Simulation summary

1. BaCo<sub>2</sub>Ge (#194), at p = 1.5 GPa: HSE density of states within about 0.2 eV of the Fermi level 0.260 states/eV per atom, spin polarisation near the Fermi level -24.42 %, largest spin moment on one atom 1.932 μB
2. Mg<sub>5</sub>Ru<sub>4</sub>In (#123): HSEsol+SOC density of states within about 0.2 eV of the Fermi level 0.520 states/eV per atom
3. LaPdAs (#187): AM05 density of states within about 0.2 eV of the Fermi level 0.291 states/eV per atom, mean Fermi velocity 3.385 10⁵ m/s
4. Hf2RePt (P4/mmm): GGA-PBEsol density of states within about 0.2 eV of the Fermi level 0.491 states/eV per atom, mean Fermi velocity 5.014 10⁵ m/s, Poisson's ratio (Hill average) 0.326, longitudinal speed of sound in a polycrystal 4.271 km/s, transverse speed of sound in a polycrystal 2.172 km/s, elastic Debye temperature 279.9 K
5. Ni3Ge (Fm-3m): PBEsol+SOC density of states within about 0.2 eV of the Fermi level 0.690 states/eV per atom
6. Lu<sub>5</sub>CSe<sub>4</sub> (#87): AM05 density of states within about 0.2 eV of the Fermi level 0.422 states/eV per atom
7. Hf<sub>2</sub>C (#164): OFR2 density of states within about 0.2 eV of the Fermi level 0.656 states/eV per atom, mean Fermi velocity 3.447 10⁵ m/s
8. ScNbRuIn (P4mm): SCAN density of states within about 0.2 eV of the Fermi level 0.693 states/eV per atom, mean Fermi velocity 2.703 10⁵ m/s
9. ZrMg<sub>2</sub>Ga (#139): r²SCAN density of states within about 0.2 eV of the Fermi level 0.880 states/eV per atom, mean Fermi velocity 3.504 10⁵ m/s
10. BaSrPt<sub>2</sub>Al<sub>3</sub> (#8): HSE density of states within about 0.2 eV of the Fermi level 0.368 states/eV per atom
11. WRu<sub>3</sub>CoSi<sub>5</sub> (#99), -1.2% (001) biaxial strain: r2SCAN+rVV10 density of states within about 0.2 eV of the Fermi level 0.444 states/eV per atom, energy relative to the unstrained cell 4.921 meV/atom, mean in-plane stress, positive in tension -5.690 GPa
12. AgAl<sub>2</sub>Te<sub>4</sub> (#111): HSE density of states within about 0.2 eV of the Fermi level 0.423 states/eV per atom, shear modulus (Hill average) 10.56 GPa, Young's modulus (Hill average) 28.31 GPa, elastic constant C11 46.03 GPa, elastic constant C12 31.70 GPa, elastic constant C13 18.20 GPa
13. Ti<sub>6</sub>ZnGa (#200), +4.5% (001) biaxial strain: SOGGA density of states within about 0.2 eV of the Fermi level 1.043 states/eV per atom, energy relative to the unstrained cell 47.11 meV/atom, mean in-plane stress, positive in tension 10.36 GPa
14. Zr8OsRu (P-1): r2SCAN+SOC density of states within about 0.2 eV of the Fermi level 1.040 states/eV per atom
15. Fe<sub>2</sub>AgIn<sub>3</sub> (#123): HSE (remark: doubtful: it relaxed to a cell whose proportions differ from the given one's by over 8%) density of states within about 0.2 eV of the Fermi level 0.249 states/eV per atom, spin polarisation near the Fermi level -5.60 %, largest spin moment on one atom 2.878 μB
16. Ta5Ru (C2/m), -0.5% biaxial strain in the (001) plane: GGA-PBEsol density of states within about 0.2 eV of the Fermi level 0.681 states/eV per atom, energy relative to the unstrained cell 0.999 meV/atom, mean in-plane stress, positive in tension -1.823 GPa